{"compound": "alpha-SrSiO3", "space_group": "#15", "method": "Boltzmann equation in r2SCAN", "fraction of the phonon thermal conductivity carried by interband tunneling at room temperature (r2SCAN BTE) [%]": 11.41, "κph anisotropy ratio (max/min, 300 K, r2SCAN-BTE)": 1.41, "lowest directional κL at room temperature (r2SCAN, phonon BTE) [W/(m K)]": 2.63, "mean fractional phonon linewidth at room temperature from r²SCAN Boltzmann transport calculations [%]": 2.23, "orientation-averaged phonon thermal conductivity at room temperature from r²SCAN Boltzmann transport calculations [W/(m K)]": 2.99, "isotropically averaged lattice contribution to the thermal conductivity for a crystallite size of 20 nm at room temperature (DFT, r2SCAN) [W/(m K)]": 1.49}
{"compound": "Sr3Ga3N5", "space_group": "P-1", "method": "Boltzmann equation in r2SCAN", "fraction of the phonon thermal conductivity carried by interband tunneling at room temperature (r2SCAN BTE) [%]": 9.38, "κph anisotropy ratio (max/min, 300 K, r2SCAN-BTE)": 1.31, "lattice thermal conductivity along the least conductive direction at room temperature (r2SCAN) [W/(m K)]": 3.29, "mean fractional phonon linewidth at room temperature from r²SCAN Boltzmann transport calculations [%]": 1.98, "orientation-averaged phonon thermal conductivity at room temperature from r²SCAN Boltzmann transport calculations [W/(m K)]": 3.68}